Computed values

compound & symmetry & functional & result \\
\hline
orthorhombic Sc$_{6}$AuAl$_{5}$ & Cmmm & r2SCAN meta-GGA & electronic DOS at the Fermi energy 0.52 per eV per atom \\
orthorhombic Fe$_{12}$SiB$_{5}$ & Immm & r2SCAN meta-GGA & number of 3d electrons per iron atom in filled states 6.8; Fe 3d-band center vs. E$_{F}$ (occupied states) -2.93 eV; number of 3p electrons per silicon atom in filled states 3.2; Si 3p-band center vs. E$_{F}$ (occupied states) -4.88 eV; number of 2p electrons per boron atom in filled states 2.8; B 2p-band center vs. E$_{F}$ (occupied states) -5.02 eV \\
orthorhombic Y$_{3}$Pt$_{4}$Al$_{4}$ & Immm & r2SCAN meta-GGA & elastic stiffness constant C$_{44}$ 16.6 GPa; elastic stiffness constant C$_{55}$ 20.4 GPa; elastic stiffness constant C$_{66}$ 80.5 GPa \\
Ag2Br2Cl & C2/c & r2SCAN+rVV10 & formation energy -0.46 eV atom⁻¹ \\
monoclinic Zr$_{5}$Co$_{2}$ & C2/c & r2SCAN meta-GGA & volume 19.7 A^3/atom \\
monoclinic Rb$_{6}$At$_{2}$Cl$_{3}$ & C2/m & r2SCAN+rVV10 & mean atoms-in-molecules (AIM) charge on Rb 0.79 e; mean atoms-in-molecules (AIM) charge on At -0.83 e; mean atoms-in-molecules (AIM) charge on Cl -0.88 e \\
monoclinic Cd(BF$_{4}$)$_{2}$ & C2/c & r2SCAN meta-GGA & mean Bader basin volume V$_{Bader}$ of Cd 13.6 Å³; mean Bader basin volume V$_{Bader}$ of B 1.0 Å³; mean Bader basin volume V$_{Bader}$ of F 14.5 Å³ \\
orthorhombic Y$_{4}$PtGa$_{3}$ & Imm2 & r2SCAN meta-GGA & modulus of elasticity in shear 40.9 GPa; Young's modulus 105 GPa; Poisson ratio 0.28; ρ 6.73 g cm⁻³; bulk modulus of elasticity 79.5 GPa; universal anisotropy index A^U 0.64 \\
spinel ZnFeCrO$_{4}$ & Imma & HSE06 hybrid DFT & computed smallest direct gap 2.69 eV \\
cubic Ti$_{3}$Cu$_{3}$N & Fd$\bar{3}$m & r2SCAN meta-GGA & distance between the nearest titanium and nitrogen atoms 2.09 angstrom; Cu–Cu nearest-neighbor distance 2.42 angstrom \\
tetragonal Sr$_{2}$Rh$_{4}$PdSb$_{3}$ & P$\bar{4}$m2 & r2SCAN meta-GGA & Fermi-level DOS projected onto Sr 4d orbitals (per eV per Sr atom) 0.44; Fermi-level DOS projected onto Rh 4d orbitals (per eV per Rh atom) 0.93; Fermi-level DOS projected onto Pd 4d orbitals (per eV per Pd atom) 1.05; Fermi-level DOS projected onto Sb 5s orbitals (per eV per Sb atom) 0.038; Fermi-level DOS projected onto Sb 5p orbitals (per eV per Sb atom) 0.53 \\
monoclinic PtRhF$_{6}$ & C2 & r2SCAN meta-GGA & mean atomic spin moment of platinum including its induced spin density 1 μ_B \\